First-principles data

NaICl$_{2}$ in R-3m by HSE → theoretical band gap 3.45 eV
MgZnSi$_{2}$P$_{4}$ in I-4 by r²SCAN → energy of formation -0.45 eV per atom
KCaI$_{2}$Br in P1, +3% (001) biaxial strain by r²SCAN → lattice constant a 8.118 Å, lattice constant b 8.242 Å, lattice constant c 8.714 Å, density 3.160 g/cm³, mean distance to the nearest neighbour 3.102 Å, shortest distance from Ca to its first shell of neighbours 2.946 Å
ZnTl$_{2}$SnAs$_{4}$ in I-42m by vdW-DF3-opt1 → energy of formation 0.00 eV per atom
CrB-type YGe, +1.6% biaxial strain in (001), no Poisson relaxation by PET-OMAD-S (machine-learned potential) (remark: without LO-TO splitting) → top optical phonon 199 cm⁻¹
InAl$_{3}$AsSb$_{3}$ in Cm, external pressure of 1 GPa by GGA-PBEsol → volume 28.3 Å³ per atom
FeNi$_{2}$Te$_{4}$ in C2/m, +2% (001) biaxial strain by r²SCAN → volume 20.5 Å³ per atom
WMo$_{2}$S$_{5}$Te in P3m1 by HSE06+D3(BJ) → energy of formation -0.88 eV per atom